{"formula": "FeAsO4", "sg": "P3121", "xc": "r²SCAN+U", "CBM effective mass [m₀]": 28.00}
{"formula": "Cd4BeTe5", "sg": "I-4, No. 82", "xc": "r²SCAN+rVV10", "CBM effective mass [m₀]": 0.13}
{"formula": "CdSnGe2Cl8", "sg": "P-1, No. 2", "xc": "r²SCAN+rVV10", "CBM effective mass [m₀]": 0.73}
{"formula": "BaCoCr2O8", "sg": "C2/m, No. 12", "xc": "r²SCAN+U", "CBM effective mass [m₀]": 2.00}
{"formula": "K2TlYO4", "sg": "P2/m, No. 10", "xc": "DFT (r2SCAN)", "CBM effective mass [m₀]": 0.37}
{"formula": "Li2MnSiS4", "sg": "Pna2_1, No. 33", "xc": "DFT (r2SCAN)", "CBM effective mass [m₀]": 1.90}
{"formula": "Cu4I2BrCl", "sg": "I-42m", "xc": "DFT (r2SCAN)", "CBM effective mass [m₀]": 0.23}
{"formula": "Ag2HfS3", "sg": "Cmce, No. 64", "xc": "DFT (r2SCAN)", "CBM effective mass [m₀]": 0.90}
{"formula": "C2H8N5O3P", "sg": "P2_1/c, No. 14", "xc": "r²SCAN+rVV10", "CBM effective mass [m₀]": 5.40}
{"formula": "Sr2ZnBiN", "sg": "P2_1/m, No. 11", "xc": "r²SCAN+rVV10", "CBM effective mass [m₀]": 0.76}
{"formula": "NaSF5", "sg": "Pnma", "xc": "DFT (r2SCAN)", "CBM effective mass [m₀]": 7.00}
{"formula": "Na3TeO3F3", "sg": "R3, No. 146", "xc": "DFT (r2SCAN)", "CBM effective mass [m₀]": 0.73}